Simulation summary

ZnP2N4 [R-3, No. 148]; r²SCAN; cv at 298 K: 0.544 J g⁻¹ K⁻¹
Ho2Zn(SO4)2(TeO3)2 [P-1, No. 2]; r²SCAN; cv at 298 K: 0.395 J g⁻¹ K⁻¹
TlCu(SeO4)(OH) [P21/m, No. 11]; r²SCAN+rVV10; cv at 298 K: 0.377 J g⁻¹ K⁻¹
ZnAl4As4Se [R3m, No. 160]; r²SCAN; cv at 298 K: 0.403 J g⁻¹ K⁻¹
MgZn2BeO4 [I-42m, No. 121]; r²SCAN; cv at 298 K: 0.625 J g⁻¹ K⁻¹
La2Be2O5 [C2/c, No. 15]; r²SCAN; cv at 298 K: 0.426 J g⁻¹ K⁻¹
CrNbO4 [C2/m, No. 12]; r²SCAN+U; cv at 298 K: 0.519 J g⁻¹ K⁻¹
Sr2Ca2SbAsO [I4mm, No. 107]; r²SCAN+rVV10; cv at 298 K: 0.349 J g⁻¹ K⁻¹